When a V_O filled by one H in amorphous In-Ga-O, In:Ga = 2:1 (mean over sites) is calculated with HSE06 (relaxed in HSE06) (remark: a learned potential made the glass; not checked against measurements; the RPA puts such levels lower in energy; leaves out sites that trap nothing, so probably too deep for the whole film; some of its traps are shallow in r2SCAN, and may ionise in a larger cell), the (+/-) charge transition level below the CBM is -1.01 eV and the energy of the conduction band minimum relative to the (+1/-1) transition level, after any downhill hop at each charge is -1.13 eV.
When the gas-phase dissociative electron attachment e⁻ + Ru(allyl)2(CO)2 → Ru(allyl)(CO)2⁻ + allyl is calculated with r2SCAN-D4//ωB97X-D3(BJ) (remark: not checked against measurements), the E_th (thermochemical, 0 K) is 0.39 eV.
We ran B3LYP-D4/C-PCM with 12 explicit outer waters on [VO2(H2O)4]⁺(aq) (octahedral, singlet) and found that its mean bond length ⟨V–O_oxo⟩ is 1.616 angstrom, its average V–O_w bond distance is 2.138 angstrom, its mean number of solute–H···OH₂ hydrogen bonds to the outer waters is 8 and its mean number of hydrogen bonds donated to the solute by outer-shell water molecules is 3.7.
When dissociative electron attachment to gas-phase HfF(OH)3 forming OH⁻ and HfF(OH)2 is calculated with CCSD(T)//ωB97X-D3(BJ) (remark: not checked against measurements), the E_th (thermochemical, 0 K) is 3.94 eV.
When Al(CH3)* + H* → Al* + CH4* on the Rh(111) surface is calculated with harmonic transition-state theory on rev-vdW-DF2 (remark: this method missed its lab check on barriers), the log10(k_f/s⁻¹) at 200 °C, per site at unit coverages is -4.5, the log10(k_f/s⁻¹) at 300 °C, per site at unit coverages is -1.5, the log10(k_f/s⁻¹) at 400 °C, per site at unit coverages is 0.6 and the log10 k_b (s⁻¹ per site, unit coverages) at 300 °C is 2.9.
When gaseous TaCl2Br3 (name: tribromodichlorotantalum) is calculated with r2SCAN-D4//ωB97X-D3(BJ) (remark: not checked against measurements), the vertical IP is 9.80 eV, the ionization energy (adiabatic, cation rearranged) is 9.27 eV, the vertical EA is 2.25 eV, the AEA is 2.47 eV and the anion vertical detachment energy is 2.63 eV.
We ran HSE06 ΔSCF on r2SCAN geometries on a metal with a share of the trapped electrons at an O vacancy (charge 0) in amorphous In-Ga-Zn oxide (In:Ga:Zn = 4:1:1) (remark: not checked against measurements; a learned potential made the glass; some sites may ionize in a larger cell; some sites aren't minima in HSE06; some sites include a lasting rearrangement of the glass) and found that its average In 3d binding energy shift for 16 sites occupied by In, with respect to the In average in the defect-free film is -0.37 eV, its lower end of the range of In 3d binding-energy shifts ΔE_b at 16 In sites (zero at the In mean of the film without defects) is -0.64 eV, its In 3d core-level binding energy shift relative to the In average in the defect-free film (maximum over 16 sites where the atom is In) is 0.03 eV, its 1σ width of the In 3d core-level shift (CLS) distribution for the 16 sites where that species is In is 0.23 eV, its average In 3d binding energy shift of the 11 In atoms coordinated by 4 O, with respect to the In average in the defect-free film is -0.43 eV and its average In 3d binding energy shift of the 3 In atoms coordinated by 5 O, with respect to the In average in the defect-free film is -0.24 eV.
We ran HSE06 on interstitial hydrogen near the interface of a pseudomorphic Si0.75Ge0.25 layer on Si(001) (6.8 Å into the Si from interface 1, bonded to 2 Si at charge +1, bonded to 1 Si at charge -1) (remark: one site in one model; this method missed its lab check) and found that its defect effective U parameter centered on charge state 0 is -0.29 eV.
We ran rev-vdW-DF2 on the step in which adsorbed CoCl2 and adsorbed Si react to give adsorbed CoCl and adsorbed SiCl on Co(0001) (remark: this method puts whole depositions too far uphill) and found that its energy change of the surface reaction, each species adsorbed on its own is 0.14 eV.
When Ga on Ge's site in rutile GeO2 (space group P42/mnm) (charge -1, no free-carrier scattering, 1e20 defects/cm³, averaged over directions) is calculated with HSE06 (partly with r2SCAN force constants) + T-matrix and Boltzmann transport (remark: the same calculation in r2SCAN missed its lab check on dopants that give free carriers; the defect's scattering is probably a little low), the lattice contribution to the thermal conductivity at 200 K is 87.8 W m-1 K-1, the lattice contribution to the thermal conductivity at 400 K is 35.2 W m-1 K-1 and the lattice contribution to the thermal conductivity at 600 K is 22.2 W m-1 K-1.
We ran HSE06 on r2SCAN+rVV10 geometries on a free-standing (101) film of 3 cation layers cut from monoclinic (P21/c) Hf0.5Zr0.5O2 (Hf and Zr in alternate planes, bare) (remark: not checked against measurements; the film left that phase as it relaxed, and what it became depends on the search) and found that its surface excess energy per unit area relative to the parent crystal, averaged over both sides is 1.122 J m⁻², its total energy relative to the bulk m-phase (P21/c) is 960.6 meV per cation and its magnitude of the vacuum-level offset between the two faces is 0.06 eV.
We ran r2SCAN-D4/SMD//B3LYP-D4 on Si–N bond cleavage by aqueous OH⁻ in the silicon nitride cluster model Si(OH)3-NH2 (4 further explicit waters, etchant at 1 mol/L, associative path) (remark: this method missed its lab check; the change with temperature is unreliable; ωB97M-V's Si-N barriers are far below those from measured etch rates) and found that its log10 k (Eyring, per bond, k in s⁻¹, 80 °C, 1 M etchant) is 5.1.
We ran ωB97M-V/SMD//B3LYP-D4 on the aqueous cleavage of the Si-Si bond of Si(SiH3)2(OH)-SiH3 (a cluster model of silicon) by water (helped by ethylenediamine) (3 further explicit waters, etchant at 1 mol/L, associative path) (remark: this method missed its lab check; the change with temperature is unreliable) and found that its maximum Gibbs energy rise from the reactants or any minimum to a later transition state at 80 °C is 55.6 kJ mol⁻¹ and its log10 k (Eyring, per bond, k in s⁻¹, 80 °C, 1 M etchant) is 4.6.
When solid C3H9B3Cl3N3 (SMILES CN1B(Cl)N(C)B(Cl)N(C)B1Cl) (molecular crystal, space group P-1, 4 formula units per primitive cell) is calculated with rev-vdW-DF2 (remark: this method missed its lab check on differences between like compounds; this functional's sublimation energies depend on the pseudopotentials), the electronic energy change on sublimation (no vibrational terms) is 101.6 kJ mol⁻¹, the molar enthalpy of sublimation at T = 298 K is 97.2 kJ mol⁻¹, the ΔE (crystal → unrelaxed gas-phase molecules) is 102.7 kJ mol⁻¹ and the molecular relaxation energy (gas-phase minimum minus isolated molecule at its crystal geometry) is -1.1 kJ mol⁻¹.
When C_Se point defect in 1L Janus MoSSe (2H), free-standing is calculated with r2SCAN+rVV10 (remark: such values missed their lab check), the (0/-) charge transition level above the VBM is 1.23 eV, the (0/-) charge transition level below the CBM is 0.44 eV and the charge-state transition energy E(0/-1) on the absolute vacuum scale is -4.65 eV.
We ran RPBE//rev-vdW-DF2 on the reaction 3 [AlH(CH3)2]2(g) + 1/2 [ScBr3]2(g) → Al3Sc(s) + 3 Al(CH3)2Br(g) + 6 CH4(g) (remark: this method missed its lab check, putting depositions too far uphill) and found that its electronic reaction energy ΔE_r is -2.63 eV, its thermodynamic driving force as ΔG of reaction at 200 °C, each gas at 1 bar is -5.41 eV, its thermodynamic driving force as ΔG of reaction at 300 °C, each gas at 1 bar is -6.04 eV and its thermodynamic driving force as ΔG of reaction at 400 °C, each gas at 1 bar is -6.65 eV.